Computed values

formula; space group; method; formation energy from the elements [eV/atom]
Cr8HfTa3; P-4m2, No. 115; PET-OMat-S (machine-learned potential); -0.13